| compound | case | theory | nearest-neighbour distance d$_{NN}$ of Pd (neighbour: Si), charge 0 [Å] | magnitude of the Pd displacement from its lattice site for defect charge 0 [Å] | nearest-neighbour distance d$_{NN}$ of Pd (neighbour: Si), charge -1 [Å] | magnitude of the Pd displacement from its lattice site for defect charge -1 [Å] |
|---|---|---|---|---|---|---|
| elemental silicon-I | Pd$_{Si}$ defect | HSE06 | 2.32 | 0.26 | 2.32 | 0.20 |